Calculated properties

Within r2SCAN, CaAg2Ga4 (space group #12) is found to have an interband ε2 at 3 eV of 14 and an interband ε2 at 5 eV of 4.1. Within r2SCAN, Y(CO3)2 (space group #122) is found to have a density of states at the Fermi energy of 0.67 per eV per atom. Within r2SCAN, Y3Pd4Zn7 (space group #12) is found to have an unscreened free-electron (Drude) plasma energy of 4.07 eV, a lowest principal unscreened plasma frequency of 3.44 eV, an energy of the lowest plasmon mode of 12.67 eV, a quasi-static Q_LSPR (−ε1/ε2) at 633 nm of 0.74, an αs (opaque sample) of 32 % and a visible transmittance T_vis at a film thickness of 10 nm of 31 %. Within r2SCAN, Ti2V4Al3N3 (space group C2/c) is found to have a distance between the nearest vanadium and nitrogen atoms of 2.01 angstrom, a distance between the nearest titanium and nitrogen atoms of 2.05 angstrom and a distance between the nearest vanadium and aluminum atoms of 2.73 angstrom. Within r2SCAN, K2Mo2O7 (dipotassium dimolybdate) (space group #2) is found to have a stiffness coefficient c11 of 49.1 GPa, a stiffness coefficient c12 of 21.3 GPa, a stiffness coefficient c13 of 27.3 GPa, a stiffness coefficient c22 of 81.7 GPa, a stiffness coefficient c23 of 14.2 GPa and a stiffness coefficient c33 of 52.2 GPa. Within r2SCAN, IrPdP (space group P4/nmm) is found to have a real permittivity ε′ at 633 nm of 2.8 and an optical dielectric constant (imaginary part, 633 nm) of 23. Sr3Cu4Ga2 (space group C2/m) was studied in r2SCAN, where its density of states at the Fermi energy equals 0.45 per eV per atom. CaMg2MnS4 (space group #139) was studied in r²SCAN shifted to the HSE06 gap, where its long-wavelength index of refraction equals 2.30, its high-frequency dielectric constant equals 5.27, its refractive index at 589 nm equals 2.39, its birefringence Δn at long wavelengths equals 0.027, its Δn(589 nm) equals 0.040 and its Abbe number Vd equals 19. Ni3Ir7 (space group #12) was studied in r2SCAN, where its B0 equals 312 GPa. Within r2SCAN, Ca2Ag3Al5 (space group #115) is found to have an interband ε2 at 0.5 eV of 70, an interband ε2 at 0.75 eV of 38, an interband ε2 at 1 eV of 25, an interband ε2 at 1.25 eV of 16, an interband ε2 at 1.5 eV of 15 and an interband ε2 at 2 eV of 26. C12H17NS2 (space group P21) was studied in r²SCAN+rVV10, where its E(VB) − E(VB−1) equals 0.08 eV. Be2InO2(PO4) (space group C2/c) was studied in HSE06, where its calculated electronic band gap equals 5.16 eV. Within r2SCAN, Yb (ytterbium) (space group #225) is found to have a volume-normalised absorption cross-section of a small spherical particle in water over 400–700 nm of 23 μm²/μm³ and a volume-normalised absorption cross-section of a small spherical particle in water over 700–1350 nm of 6.7 μm²/μm³. Within r2SCAN, Ti3Si4 (space group Cmcm) is found to have a titanium 3d occupation number per atom of 3.1, an occupied Ti 3d band center relative to the Fermi level of -2.18 eV, a silicon 3p occupation number per atom of 3.0 and an occupied Si 3p band center relative to the Fermi level of -4.42 eV. Ba3GaSe4Cl (space group #62) was studied in r²SCAN + spin-orbit coupling, where its r2SCAN Eg w/ SOC equals 3.18 eV. In7GaO12 (space group #15) was studied in r2SCAN, where its stiffness coefficient c44 equals 70.5 GPa, its stiffness coefficient c55 equals 67.6 GPa, its stiffness coefficient c66 equals 65.3 GPa, its stiffness coefficient c15 equals -0.4 GPa, its stiffness coefficient c25 equals 0.3 GPa and its stiffness coefficient c35 equals 0.2 GPa. Within r²SCAN + spin-orbit coupling, CsCuZrBr6 (space group #5) is found to have a VB spin splitting of 2 meV, a CB spin splitting of 6 meV and a linear spin-splitting coefficient of the conduction band of 0.05 eV Å. Nb3W4Cr (space group #123) was studied in r2SCAN, where its width of the energy range where the principal components of Re ε differ in sign equals 0.00 eV and its average interband ε₂ between 800 and 2500 nm equals 36. Within r²SCAN + spin-orbit coupling, CoMn2Te4 (space group #227) is found to have an orbital moment of Co for a-axis magnetisation of 0.163 μB, an orbital moment of Mn for a-axis magnetisation of 0.039 μB and an orbital moment of Te for a-axis magnetisation of 0.009 μB. PbPu(HF2)2F4 (space group C2/m) was studied in r2SCAN, where its saturation magnetic polarisation Js equals 0.27 T. GeVSe3 (space group #2) was studied in r²SCAN+rVV10, where its average spin moment ms per V site including the moments it induces equals 2 μB. Within r²SCAN+U, MnIn2PaO6 (space group #146) is found to have a heat of formation of -2.42 eV/atom. C14H16CuN2O6 (space group #14) was studied in r²SCAN+rVV10, where its distance between the nearest hydrogen and oxygen atoms equals 0.98 angstrom, its distance between the nearest hydrogen and carbon atoms equals 1.08 angstrom, its distance between the nearest carbon and oxygen atoms equals 1.25 angstrom, its distance between the nearest nitrogen and carbon atoms equals 1.34 angstrom, its shortest C–C distance equals 1.38 angstrom and its distance between the nearest nitrogen and copper atoms equals 2.00 angstrom. K2BaOsO4 (space group #119) was studied in r2SCAN, where its saturation magnetic polarisation Js equals 0.17 T. Within r2SCAN, Ca2Ir4GaGe3 (space group P-4m2) is found to have an unscreened free-electron (Drude) plasma energy of 4.00 eV, a lowest principal unscreened plasma frequency of 2.89 eV, an energy of the lowest plasmon mode of 18.55 eV, a quasi-static Q_LSPR (−ε1/ε2) at 633 nm of 0.10, an αs (opaque sample) of 41 % and a visible transmittance T_vis at a film thickness of 10 nm of 28 %. Within HSE06, Na2ZrCl6 (sodium hexachlorozirconate(IV)) (space group #148) is found to have a calculated electronic band gap of 4.91 eV. LiCaYS3 (space group C2/m) was studied in r2SCAN, where its effective mass of holes at an angle of 13° to [101] equals 0.48 m0, its effective mass of holes at an angle of 26° to [10−1] equals 2.2 m0 and its hole mass along the b-axis equals 4.7 m0. Within r2SCAN, Ba3Rh2IrO9 (space group #166) is found to have a calculated electronic band gap of 0.00 eV. Au2InSn2 (space group #11) was studied in r2SCAN, where its average net Bader charge per Au atom equals -0.87 e, its average net Bader charge per In atom equals 0.71 e and its average net Bader charge per Sn atom equals 0.51 e. V2Au (space group #12) was studied in r2SCAN, where its stiffness coefficient c11 equals 242 GPa, its stiffness coefficient c12 equals 116 GPa, its stiffness coefficient c13 equals 112 GPa, its stiffness coefficient c22 equals 189 GPa, its stiffness coefficient c23 equals 145 GPa and its stiffness coefficient c33 equals 215 GPa. Within r2SCAN, CaPd6Ag5 (space group #71) is found to have a cell volume per atom of 16.6 Å³/atom. Cs2PdAs2 (space group #63) was studied in r²SCAN+rVV10, where its energy above the convex hull equals 0.0 meV atom⁻¹, its cohesive energy Ec equals 3.08 eV/atom and its density equals 5.23 g/cm³.